r2SCAN+rVV10 run on NaPb2LaCl8 (No. 10) finished: energy above hull = 93 meV/atom, cohesive energy = 3.80 eV/atom, density = 3.90 g/cm³, formation energy with spin-orbit coupling = -1.906 eV/atom
DFT (r2SCAN) run on HfRhPd2 (No. 123) finished: states at the Fermi level = 0.73 per eV per atom
r2SCAN+rVV10 shifted to the HSE06 gap run on Cs4Ho3ErSe8 (R-3m) finished: refractive index at 589 nm (across c) = 2.46, refractive index at 589 nm (along c) = 2.37
DFT (r2SCAN) run on BaSr3Cu (No. 221) finished: permittivity at 633 nm (ε1) = -7.8, permittivity at 633 nm (ε2) = 9.1
DFT (r2SCAN) run on Ba2YBiO6 (No. 148) finished: mean Bader charge (Ba) = 1.59 e, mean Bader charge (Y) = 2.21 e, mean Bader charge (Bi) = 2.61 e, mean Bader charge (O) = -1.33 e
DFT (r2SCAN) run on BaRuO3 (barium ruthenate) (No. 156) finished: gap slope with pressure = -18.7 meV/GPa, theoretical gap slope with log volume = 1.31 eV, theoretical least direct gap slope with log volume = 0.54 eV, log moment slope with log volume = 0.78, hydrostatic bulk modulus = 70.3 GPa
r2SCAN+rVV10 run on Fr2Li2HfPo4 (C222) finished: volume = 40.1 Å³/atom
DFT (r2SCAN) run on Sc6MgZr (P4/mmm) finished: states at the Fermi level = 1.35 per eV per atom
DFT (r2SCAN) run on AuZn5 (No. 189) finished: elastic constant (C11) = 185 GPa, elastic constant (C12) = 63.5 GPa, elastic constant (C13) = 83.9 GPa, elastic constant (C33) = 172 GPa, elastic constant (C44) = 57.1 GPa
DFT (r2SCAN) run on Li2CuInF8 (No. 65) finished: energy above hull = 30 meV/atom, cohesive energy = 3.91 eV/atom, density = 4.27 g/cm³
r2SCAN+rVV10 shifted to the HSE06 gap run on C10H8CoN8O2 (P-1) finished: onset of direct absorption at 1 per μm = 3.15 eV, theoretical onset above band gap = 0.21 eV, onset of direct absorption at 10 per μm = 3.60 eV, direct absorption at 589 nm = 0.00 per μm, efficiency of an ideal solar cell 0.5 μm thick by direct absorption = 3.2 %
DFT (r2SCAN) run on Pt2In3 (No. 164) finished: volume = 20.1 Å³/atom
DFT (r2SCAN) run on TiNi9Sn2 (No. 123) finished: reflectance (450 nm) = 56 %, reflectance (550 nm) = 62 %, reflectance (633 nm) = 64 %, reflectance (650 nm) = 65 %
r2SCAN+rVV10 run on Rb3YNp2Se6 (No. 12) finished: electron mass (along b) = 0.36 m_e, electron mass (at 9° from the normal to the bc plane) = 0.53 m_e, electron mass (at 9° from c) = 0.74 m_e
DFT (r2SCAN) run on Ba2Au7In (No. 115) finished: interband ε2 (3 eV) = 7.2, interband ε2 (5 eV) = 5.6
r2SCAN+U run on BaFe2(PO4)2 (No. 1) finished: field gradient Vzz (Ba) = 10.3 ×10²¹ V/m², field gradient's asymmetry (Ba) = 0.05, quadrupole coupling size (Ba) = 59.0 MHz, highest NQR line (Ba) = 29.5 MHz
DFT (r2SCAN) run on Zr3VPd12 (No. 123) finished: bulk modulus = 183 GPa
DFT (r2SCAN) run on RhAuSn4 (No. 123) finished: wavelength (dip in reflectance) = 450 nm, reflectance (dip in reflectance) = 54 %
r2SCAN+U run on Co2Mn3Fe(PO4)6 (No. 1) finished: elastic constant (C24) = -10.4 GPa, elastic constant (C25) = -7.9 GPa, elastic constant (C26) = 25.0 GPa, elastic constant (C34) = -11.2 GPa, elastic constant (C35) = 12.7 GPa, elastic constant (C36) = 7.7 GPa
DFT (r2SCAN) run on SrNi2Zn2 (No. 139) finished: mean Bader charge (Sr) = 1.34 e, mean Bader charge (Ni) = -0.63 e, mean Bader charge (Zn) = -0.04 e
r2SCAN+rVV10 run on Ba2Te2S5 (No. 2) finished: volume = 30.1 Å³/atom
DFT (r2SCAN) run on YTi6Sn4 (R-3m) finished: states at the Fermi level per eV per atom of its element (Y 4d) = 0.62, states at the Fermi level per eV per atom of its element (Ti 3d) = 0.90, states at the Fermi level per eV per atom of its element (Sn 5s) = 0.010, states at the Fermi level per eV per atom of its element (Sn 5p) = 0.13
DFT (r2SCAN) run on CsGa7 (No. 166) (remark: metallic, and in good metals electrons carry most of the heat) finished: electronic thermal conductivity by Wiedemann Franz at 300 K = 7.3 W/(m K), bulk over shear modulus = 1.73, longitudinal sound speed = 3.73 km/s, transverse sound speed = 2.13 km/s, mean sound speed = 2.37 km/s, Debye temperature = 248 K, minimum lattice thermal conductivity = 0.55 W/(m K)
r2SCAN+rVV10 run on C4H12Cl4FeN (No. 28) finished: field gradient Vzz (N) = 0.027 ×10²¹ V/m², field gradient's asymmetry (N) = 0.03, quadrupole coupling size (N) = 0.013 MHz, highest NQR line (N) = 0.010 MHz, field gradient Vzz (Fe) = 0.97 ×10²¹ V/m², field gradient's asymmetry (Fe) = 0.20